formula  symmetry  theory  remark  result
Rb3Mg4Sb5O18  No. 150  r²SCAN+rVV10  -  shear modulus G 27 GPa; E-modulus 69 GPa
Na2FeCrS4  P2/m  r2SCAN  -  magnetization M 0.0 Bohr magnetons per atom
HgMnCrF6  No. 131  PBE  -  max. atomic moment 4.14 μ_B; Js 0.68 T; Fermi-level spin polarization magnitude 8 %; E(lowest non-FM order) − E(FM) 6 meV per magnetic atom
GdRuBeB3  No. 65  r2SCAN  -  incompressibility 189 GPa
Li2MnO3  R-3m  r²SCAN+U  -  magnetization M 0.5 Bohr magnetons per atom
CsSr3PtI5  No. 47  rev-vdW-DF2  the crystal is unstable  energy required to liberate iodine as a solid 0.22 eV per I atom
CsZnAsSe4  No. 82  r2SCAN  -  atomic volume 33 Å^3/atom
CdS2O7  No. 14  r²SCANh  -  calculated direct gap Eg^dir 6.01 eV; density ρ 3.42 g/cc; energy above the convex hull of competing phases 10 meV atom⁻¹